Computed values

| compound | system | functional | remark | Ru 3d5/2 CLS relative to the substrate component [eV] | initial-state contribution to the Ru 3d5/2 core-level shift relative to the substrate peak [eV] | final-state component of the Ru 3d5/2 CLS (referenced to the substrate line) [eV] |
|---|---|---|---|---|---|---|
| bare RuAl(110) | surface Ru atom (bonded to 6 Al and 4 Ru, and to 2 C and Co of the adsorbate; 0.2 Å above the adsorbate-free surface's top heavy atom) beside intact adsorbed dicobalt hexacarbonyl tert-butylacetylene, coverage 1.00 per nm² | r2SCAN ΔSCF on r2SCAN+rVV10 geometries | its lab check passed, but had no case like this; at best metastable, as a reacted form is lower | 0.66 | 0.58 | 0.08 |